Calculated properties

1. Li₃N (space group #191): HSE06 calculated band-gap energy 2.00 eV [experiment: band gap = 2.2 eV (300 K)]